Calculated properties

- GeIrLi2O6 (R3): DFT-r2SCAN mass density 6.11 g/cm³, energy of cohesion 4.63 eV/atom
- BiNaO2 (C2/c), nonmagnetic calculation: DFT-PBE ΔH_f -1.35 eV/atom
- AuKO2 (Pmmm): DFT-r2SCAN ΔH_f -0.87 eV/atom
- Ca2MgO6Te (C2/m): DFT-r2SCAN mass density 4.65 g/cm³, energy relative to competing phases 19 meV atom⁻¹, energy of cohesion 5.05 eV/atom
- Nb9Se (C2/m): r²SCAN+rVV10 calculated band gap E_g 0.00 eV
- AlB2LuO6 (R-3): DFT-r2SCAN magnetization M 0.00 Bohr magnetons per atom
- In5S8Tl (C2/m): DFT-r2SCAN ΔH_f -0.74 eV/atom
- As2CoFeNa (P21/m): DFT-PBE magnetization M 0.00 Bohr magnetons per atom